Computed values

amorphous SiO$_2$ with a free OH density of 1.4 nm⁻², etch step (*O)3Si(OH) + HF(g) + H2O(g) → (*O)3SiF + H2O(g) + H2O(g) (HF replacing OH, with H2O as the proton's relay), surface Si with pre-reaction bonds to O of 1.62, 1.64, 1.64 and 1.66 Å, of which the 1.62 Å one breaks, lateral cell area 1.45 nm² / HSE06-D3(BJ)//r2SCAN+rVV10 (remark: not checked against measurements; a lower adsorbed state, with the proton already passed, may exist; one patch of a glass that a learned potential made; one site of one small amorphous model; the surface is metastable, as it has a lower form) / total binding energy of the two coadsorbed reactants relative to the free molecules and surface (negative if bound): -0.99 eV